DFT results

We ran r2SCAN meta-GGA on ZrIrIn₅ intermetallic (#123) and found that its computed band-gap energy is 0.00 eV.
We ran HSE06 hybrid DFT on ScPTe (#62) and found that its computed band-gap energy is 0.10 eV.